Computed values

Y3C2 (R-3m) by rVV10 => density of states within about 0.2 eV of the Fermi energy 0.372 states/eV per atom, single-crystal elastic constant C11 157.0 GPa, single-crystal elastic constant C12 45.26 GPa, single-crystal elastic constant C13 12.45 GPa, single-crystal elastic constant C33 84.77 GPa, single-crystal elastic constant C44 0.02 GPa
Zr3S2Se2Te2 (P3m1) by LDA => density of states within about 0.2 eV of the Fermi energy 0.259 states/eV per atom
RhCu2Al2 (Cm), lattice fixed to that of AgCu2Al2 by LDA => density of states within about 0.2 eV of the Fermi energy 0.358 states/eV per atom
Ca2PtAuP2 (P-6m2), biaxial ε_∥ = +4.5%, (001) plane by HSE06 => density of states within about 0.2 eV of the Fermi energy 0.152 states/eV per atom, strain energy 33.92 meV per atom, direction-averaged in-plane stress σ_ip (positive for tension) 5.800 GPa
ScNi2P2 (P-3m1) by LDA (remark: doubtful: the average over energy may be far from the value at the Fermi level itself, and can even change the other way) => density of states within about 0.2 eV of the Fermi energy 0.732 states/eV per atom
ε-Cu3Sn (Pmmn), biaxial ε_∥ = +1.6%, (001) plane by GGA-PBEsol => density of states within about 0.2 eV of the Fermi energy 0.262 states/eV per atom, strain energy 3.278 meV per atom, direction-averaged in-plane stress σ_ip (positive for tension) 2.242 GPa
TiPdPtGa (F-43m), on the lattice of TiPdNiGa by r²SCAN+SOC => density of states within about 0.2 eV of the Fermi energy 0.670 states/eV per atom
Ti3MoCu2 (P-3m1) by vdW-DF-cx => density of states within about 0.2 eV of the Fermi energy 1.091 states/eV per atom
Hf3GeSn2 (P3m1) by HSE06 => density of states within about 0.2 eV of the Fermi energy 0.488 states/eV per atom
hafnium indium carbide (R3m) by r²SCAN => density of states within about 0.2 eV of the Fermi energy 0.219 states/eV per atom, mean Fermi velocity ⟨v_F⟩ 6.713 10⁵ m/s
ScAlSi (I4/mmm) by SG4 => density of states within about 0.2 eV of the Fermi energy 0.426 states/eV per atom
Nb2GaC MAX phase (P63/mmc) by GGA-PBEsol => density of states within about 0.2 eV of the Fermi energy 0.428 states/eV per atom, relative energy vs. the R3m polymorph -2.56 meV per atom
YCu3Al2 (P6/mmm) by BEEF-vdW => density of states within about 0.2 eV of the Fermi energy 0.474 states/eV per atom
WCuNi2 (I-4m2) by HSE06 => density of states within about 0.2 eV of the Fermi energy 0.590 states/eV per atom, mean Fermi velocity ⟨v_F⟩ 3.259 10⁵ m/s
W3Mn (Fm-3m) by HSE06 => density of states within about 0.2 eV of the Fermi energy 0.544 states/eV per atom, electron spin polarization in an energy window around E_F 21.73 %, modulus of rigidity (Hill average) 92.48 GPa, aggregate Young's modulus Y (VRH) 245.5 GPa, single-crystal elastic constant C11 338.6 GPa, single-crystal elastic constant C12 186.1 GPa
AgGeSeS2 (C2/m), +3% biaxial strain in the (001) plane, other dimensions held by rVV10 => density of states within about 0.2 eV of the Fermi energy 0.603 states/eV per atom, strain energy 9.722 meV per atom, direction-averaged in-plane stress σ_ip (positive for tension) 2.020 GPa
MgZnInSn (P3m1) by GGA-PBEsol => density of states within about 0.2 eV of the Fermi energy 0.406 states/eV per atom, mean Fermi velocity ⟨v_F⟩ 8.763 10⁵ m/s, modulus of rigidity (Hill average) 13.73 GPa, aggregate Young's modulus Y (VRH) 37.37 GPa, single-crystal elastic constant C11 66.22 GPa, single-crystal elastic constant C12 39.05 GPa
YScRuAg (P4mm) by vdW-DF2 => density of states within about 0.2 eV of the Fermi energy 0.656 states/eV per atom, mean Fermi velocity ⟨v_F⟩ 4.057 10⁵ m/s
Ca2HgPb (Fm-3m), lattice fixed to that of Ca2HgGe by TPSS => density of states within about 0.2 eV of the Fermi energy 0.229 states/eV per atom, mean Fermi velocity ⟨v_F⟩ 5.089 10⁵ m/s
LaPdIn2Si (Imm2) by GGA-PBEsol => density of states within about 0.2 eV of the Fermi energy 0.260 states/eV per atom
TiAg2In (Fm-3m) by SCAN => density of states within about 0.2 eV of the Fermi energy 0.525 states/eV per atom, mean Fermi velocity ⟨v_F⟩ 4.179 10⁵ m/s
Ba2SrSb2AsP3 (Cm) by r²SCAN => density of states within about 0.2 eV of the Fermi energy 0.134 states/eV per atom
SrSn2 (I41/amd) by vdW-DF2 => density of states within about 0.2 eV of the Fermi energy 0.555 states/eV per atom
AuPbBi (P3m1) by WC => density of states within about 0.2 eV of the Fermi energy 0.474 states/eV per atom, mean Fermi velocity ⟨v_F⟩ 9.712 10⁵ m/s
Ti2Pd2NiCuZn2 (P-4m2) by vdW-DF3-opt1 => density of states within about 0.2 eV of the Fermi energy 0.779 states/eV per atom
Ca2LaN2 (R-3m) by r²SCAN+D3(BJ) => density of states within about 0.2 eV of the Fermi energy 0.161 states/eV per atom
La3RuSb (Pm-3m) by LDA => density of states within about 0.2 eV of the Fermi energy 0.901 states/eV per atom
V4Au (I4/m), lattice fixed to that of Ta4Au by GGA-PBEsol => density of states within about 0.2 eV of the Fermi energy 1.321 states/eV per atom
PtNi2Si4 (R-3m), under 3 GPa pressure by GGA-PBEsol => density of states within about 0.2 eV of the Fermi energy 0.267 states/eV per atom
Pb2HgSTe2 (P-3m1) by SCAN => density of states within about 0.2 eV of the Fermi energy 0.146 states/eV per atom
Bi2AsN (P4/mmm) by HSE06 => density of states within about 0.2 eV of the Fermi energy 0.161 states/eV per atom
ZrHfS3Te (P3m1) by rSCAN => density of states within about 0.2 eV of the Fermi energy 0.225 states/eV per atom